W substituting for Si at the coincidence interface of tetragonal WSi2(110) with Ta-terminated WC-type TaN(0001), most stable site, one antisite atom per 0.71 nm², matched at 4:9 surface cells, rotated by 0.2°, TaN strained by 3.1% and 2.3% by r2SCAN (remark: an idealized interface, with no sites tried inside the TaN) -> d_min(W-Si) at the antisite atom 2.56 Å, d_min(W-Ta) at the antisite atom 2.66 Å, minimum W-W interatomic distance measured from the antisite atom 2.66 Å, W antisite Bader charge -0.06 e, volume of the Voronoi polyhedron around the W antisite atom 14.9 Å³